Simulation summary

FeB-type TiSi (001) surface, 5.0-Å-thick slab; DFT (r2SCAN); density of electronic states g(E) within roughly 0.2 eV on either side of the Fermi level 1.098 states/eV per atom
Sn₄P₃ (101̄1) surface in R3̄m, 10.4-Å-thick slab; DFT (PBE); density of electronic states g(E) within roughly 0.2 eV on either side of the Fermi level 0.375 states/eV per atom
RuPd₄AlI₂ in I4/mmm, freestanding sheet, layer number N = 1; PBE+D3(BJ); density of electronic states g(E) within roughly 0.2 eV on either side of the Fermi level 0.856 states/eV per atom
Fe3Al in Fm-3m, (110) surface, 8.1 Å film; DFT-LDA; density of electronic states g(E) within roughly 0.2 eV on either side of the Fermi level 1.043 states/eV per atom; degree of spin polarisation around E_F -45.33 %; maximum local spin moment 2.384 Bohr magnetons
NaBi in P4/mmm, (110) surface, 14.4 Å film; DFT (PBEsol) (remark: doubtful); density of electronic states g(E) within roughly 0.2 eV on either side of the Fermi level 0.435 states/eV per atom
MoNi, (001) film, about 11 Å thick ({001} on the underlying tetragonal axes), with W for the outermost Mo; DFT (PBEsol); density of electronic states g(E) within roughly 0.2 eV on either side of the Fermi level 1.546 states/eV per atom; maximum local spin moment 0.001 Bohr magnetons
GeSi₄C in Cm; DFT-LDA; density of electronic states g(E) within roughly 0.2 eV on either side of the Fermi level 0.077 states/eV per atom
AuCu, film, in (110) orientation,, thickness ≈ 10 Å, Zn substituted for the outermost Au; DFT (PBEsol) (remark: doubtful); density of electronic states g(E) within roughly 0.2 eV on either side of the Fermi level 0.391 states/eV per atom
TaZrS4 in P2/m, sheet, 1 layer; DFT (PBE); density of electronic states g(E) within roughly 0.2 eV on either side of the Fermi level 0.373 states/eV per atom
Pd, film, in (111) orientation,, thickness ≈ 13 Å, Pt substituted for the outermost Pd; DFT (PBEsol); density of electronic states g(E) within roughly 0.2 eV on either side of the Fermi level 2.155 states/eV per atom
SrPtIn₂ (001) surface in Cmcm, 4.0-Å-thick slab; DFT (PBEsol) (remark: doubtful); density of electronic states g(E) within roughly 0.2 eV on either side of the Fermi level 1.135 states/eV per atom
MnP-type NiSi in Pnma, (100) surface, 7.8 Å film; DFT-LDA; density of electronic states g(E) within roughly 0.2 eV on either side of the Fermi level 0.567 states/eV per atom
NbW₃ (010) surface in Cmmm, 9.0-Å-thick slab; DFT (r2SCAN); density of electronic states g(E) within roughly 0.2 eV on either side of the Fermi level 0.677 states/eV per atom
ordered Zr₀.₅Ti₀.₅N (112̄0) surface in P6̄m2, 7.6-Å-thick slab; DFT-LDA; density of electronic states g(E) within roughly 0.2 eV on either side of the Fermi level 0.520 states/eV per atom
MoGeSi (100) surface in Cmmm, 7.0-Å-thick slab; DFT (PBE); density of electronic states g(E) within roughly 0.2 eV on either side of the Fermi level 0.743 states/eV per atom
VO₂, film, in (100) orientation,, thickness ≈ 11 Å, S substituted for the outermost O; DFT (PBEsol); density of electronic states g(E) within roughly 0.2 eV on either side of the Fermi level 0.477 states/eV per atom; degree of spin polarisation around E_F 74.60 %; maximum local spin moment 1.264 Bohr magnetons
Co, film, in (111) orientation,, approximately 10 Å thick; DFT (PBEsol) (remark: doubtful: a missing or small moment may come from starting with too little spin, or none); density of electronic states g(E) within roughly 0.2 eV on either side of the Fermi level 2.527 states/eV per atom
theta-Al₂Cu (100) surface, 9.1-Å-thick slab; DFT (PBE); density of electronic states g(E) within roughly 0.2 eV on either side of the Fermi level 0.380 states/eV per atom
ZrPtGe₂ in Pmn2₁; DFT (r2SCAN); density of electronic states g(E) within roughly 0.2 eV on either side of the Fermi level 0.359 states/eV per atom
Ti₃CN₂ (001) surface in Immm, 18.0-Å-thick slab; DFT (PBE); density of electronic states g(E) within roughly 0.2 eV on either side of the Fermi level 0.378 states/eV per atom
diamond-cubic Ge in Fd-3m; DFT-LDA (remark: doubtful); density of electronic states g(E) within roughly 0.2 eV on either side of the Fermi level 0.018 states/eV per atom
HfTe₂ in P3̄m1, freestanding sheet, N = 4 layers; LDA (VWN); density of electronic states g(E) within roughly 0.2 eV on either side of the Fermi level 0.297 states/eV per atom
KIn2Ga2 in I4/mmm, (100) surface, 11.5 Å film; DFT (PBEsol) (remark: doubtful); density of electronic states g(E) within roughly 0.2 eV on either side of the Fermi level 0.433 states/eV per atom
Hf₂CN in P4/mmm; DFT (PBE); density of electronic states g(E) within roughly 0.2 eV on either side of the Fermi level 0.212 states/eV per atom; average band velocity magnitude at E_F 9.270 10⁵ m/s